gas-phase dissociative ionization e⁻ + AlH2(SMe) → AlH(SMe)⁺ + H + 2 e⁻ by PBE0-D3(BJ)//ωB97X-D3(BJ) (remark: not checked against measurements) → 0 K thermochemical limit for the reaction 10.35 eV
gas-phase dissociative electron attachment e⁻ + CoCl2(tmeda) → CoCl(tmeda) + Cl⁻, tmeda: tetramethylethylenediamine by B2GP-PLYP-D3(BJ)//ωB97X-D3(BJ) (remark: not checked against measurements) → 0 K thermochemical limit for the reaction 0.48 eV
gas-phase dissociative electron attachment e⁻ + Ni(vtms)(CO)2 → Ni(CO)2⁻ + SiMe3(vinyl), vtms: vinyltrimethylsilane by r2SCAN-D4//ωB97X-D3(BJ) (remark: not checked against measurements; the double hybrid and the other functionals disagree) → 0 K thermochemical limit for the reaction 0.99 eV
dissociative ionization of gaseous ZrI2 into ZrI + I⁺ + 2 e⁻ by electron impact by B2GP-PLYP-D3(BJ)//ωB97X-D3(BJ) (remark: not checked against measurements; includes a large, rough spin-orbit shift; a ground state's spin is unsure) → 0 K thermochemical limit for the reaction 14.31 eV
dissociative attachment (e + NbCl → Nb + Cl⁻, gas phase) by B2GP-PLYP-D3(BJ)//ωB97X-D3(BJ) (remark: not checked against measurements) → 0 K thermochemical limit for the reaction 1.07 eV
the gas-phase ion-pair formation e⁻ + In(NEtMe)3 → In(NEtMe)2⁻ + NEtMe⁺ (rearranged) + e⁻ by ωB97M-V//ωB97X-D3(BJ) (remark: not checked against measurements) → 0 K thermochemical limit for the reaction 5.57 eV
gas-phase ion-pair formation e⁻ + PH2(OiPr) → PH2⁻ + OiPr⁺ (rearranged) + e⁻ by B2GP-PLYP-D3(BJ)//ωB97X-D3(BJ) (remark: not checked against measurements) → 0 K thermochemical limit for the reaction 7.87 eV
the gas-phase dissociative ionization e⁻ + HCNH → NH⁺ + CH + 2 e⁻, parent molecule: iminomethyl radical by B2GP-PLYP-D3(BJ)//ωB97X-D3(BJ) (remark: not checked against measurements; a ground state's spin is unsure) → 0 K thermochemical limit for the reaction 20.48 eV
gas-phase dissociative electron attachment e⁻ + ZrMeCl2 → ZrMeCl⁻ + Cl by r2SCAN-D4//ωB97X-D3(BJ) (remark: not checked against measurements) → 0 K thermochemical limit for the reaction 4.47 eV
the gas-phase dissociative electron attachment e⁻ + HfCl4(py) → HfCl3(py) + Cl⁻, py: pyridine by ωB97M-V//ωB97X-D3(BJ) (remark: not checked against measurements) → 0 K thermochemical limit for the reaction 1.21 eV
gas-phase dissociative electron attachment e⁻ + SiMe2(OH) → SiMe2 + OH⁻ by r2SCAN-D4//ωB97X-D3(BJ) (remark: not checked against measurements) → 0 K thermochemical limit for the reaction 2.89 eV
gas-phase DEA channel Ru(OAc) + e⁻ → Ru⁻ + OAc by ωB97M-V//ωB97X-D3(BJ) (remark: not checked against measurements; an atom's spin-orbit lowering may be too small) → 0 K thermochemical limit for the reaction 2.97 eV
dissociative attachment process e + LaOCl → O + LaCl⁻ in the gas phase by r2SCAN-D4//ωB97X-D3(BJ) (remark: not checked against measurements) → 0 K thermochemical limit for the reaction 6.73 eV
gas-phase dissociative ionization e⁻ + Zr(NMe2)(OH)2 → Zr(OH)2⁺ + NMe2 + 2 e⁻ by PBE0-D3(BJ)//ωB97X-D3(BJ) (remark: not checked against measurements) → 0 K thermochemical limit for the reaction 10.04 eV
the gas-phase dissociative ionization e⁻ + nBu → 1-C4H8⁺ + H + 2 e⁻, parent molecule: butyl radical by ωB97M-V//ωB97X-D3(BJ) (remark: not checked against measurements) → 0 K thermochemical limit for the reaction 10.69 eV
gas-phase ion-pair formation e⁻ + InMe(NEtMe) → In(NEtMe)⁺ + CH3⁻ + e⁻ by r2SCAN-D4//ωB97X-D3(BJ) (remark: not checked against measurements) → 0 K thermochemical limit for the reaction 7.59 eV
reaction HfH(g) + e⁻ → Hf⁺(g) + H⁻(g) + e⁻ by B2GP-PLYP-D3(BJ)//ωB97X-D3(BJ) (remark: not checked against measurements; includes a large, rough spin-orbit shift; an atom's spin-orbit lowering may be too small) → 0 K thermochemical limit for the reaction 8.63 eV
appearance of Mg⁺ from gas-phase MgF under electron impact (co-products: F + 2 e⁻) by CCSD(T)//ωB97X-D3(BJ) (remark: not checked against measurements) → 0 K thermochemical limit for the reaction 12.13 eV
gas-phase dissociative ionization e⁻ + SiH2(NHMe2) → SiH(NHMe2)⁺ + H + 2 e⁻ by CCSD(T)//ωB97X-D3(BJ) (remark: not checked against measurements) → 0 K thermochemical limit for the reaction 9.35 eV
gas-phase dissociative ionization e⁻ + Ir(EtCp)(C2H4)2 → Ir(EtCp)(C2H4) + C2H4⁺ + 2 e⁻ by B2GP-PLYP-D3(BJ)//ωB97X-D3(BJ) (remark: not checked against measurements) → 0 K thermochemical limit for the reaction 12.49 eV
the gas-phase dissociative ionization e⁻ + FeI(CO)4 → FeI(CO)3⁺ + CO + 2 e⁻ by PBE0-D3(BJ)//ωB97X-D3(BJ) (remark: not checked against measurements; a ground state's spin is unsure) → 0 K thermochemical limit for the reaction 8.99 eV
the gas-phase ion-pair formation e⁻ + BBr3(CO) → BBr2(CO)⁺ + Br⁻ + e⁻ by ωB97M-V//ωB97X-D3(BJ) (remark: not checked against measurements) → 0 K thermochemical limit for the reaction 7.28 eV
dissociative attachment process e + BiH3 → H⁻ + BiH2 in the gas phase by r2SCAN-D4//ωB97X-D3(BJ) (remark: not checked against measurements) → 0 K thermochemical limit for the reaction 1.75 eV
gas-phase dissociative ionization e⁻ + CuCl(vtms) → CuCl⁺ + SiMe3(vinyl) + 2 e⁻, vtms: vinyltrimethylsilane by PBE0-D3(BJ)//ωB97X-D3(BJ) (remark: not checked against measurements) → 0 K thermochemical limit for the reaction 11.83 eV
gas-phase dissociative ionization e⁻ + Si(nPr)Cl3 → SiCl3 + nPr⁺ (rearranged) + 2 e⁻ by B2GP-PLYP-D3(BJ)//ωB97X-D3(BJ) (remark: not checked against measurements) → 0 K thermochemical limit for the reaction 11.02 eV
dissociative ionization of gaseous NbCl2 into NbCl + Cl⁺ + 2 e⁻ by electron impact by CCSD(T)//ωB97X-D3(BJ) (remark: not checked against measurements) → 0 K thermochemical limit for the reaction 18.02 eV
gas-phase ion-pair formation e⁻ + NiCp(OH) → NiCp⁺ + OH⁻ + e⁻ by r2SCAN-D4//ωB97X-D3(BJ) (remark: not checked against measurements) → 0 K thermochemical limit for the reaction 9.33 eV
gas-phase ion-pair formation e⁻ + InMe2Br → InMeBr⁺ + CH3⁻ + e⁻ by B2GP-PLYP-D3(BJ)//ωB97X-D3(BJ) (remark: not checked against measurements) → 0 K thermochemical limit for the reaction 9.42 eV
gas-phase ion-pair formation e⁻ + Mo(NtBu)2(NMe2) → Mo(NtBu)2⁺ + NMe2⁻ + e⁻ by ωB97M-V//ωB97X-D3(BJ) (remark: not checked against measurements) → 0 K thermochemical limit for the reaction 9.40 eV
gas-phase ion-pair formation e⁻ + HfF4(thf) → HfF4⁻ + THF⁺ + e⁻, thf: tetrahydrofuran by r2SCAN-D4//ωB97X-D3(BJ) (remark: not checked against measurements) → 0 K thermochemical limit for the reaction 9.51 eV
gas-phase dissociative ionization e⁻ + GeMe2(OH)2 → GeMe2(OH) + OH⁺ + 2 e⁻ by CCSD(T)//ωB97X-D3(BJ) (remark: not checked against measurements) → 0 K thermochemical limit for the reaction 17.63 eV
gas-phase dissociative attachment (e + Ru(CO)4(NH3) → CO + Ru(CO)3(NH3)⁻) by PBE0-D3(BJ)//ωB97X-D3(BJ) (remark: not checked against measurements) → 0 K thermochemical limit for the reaction 0.61 eV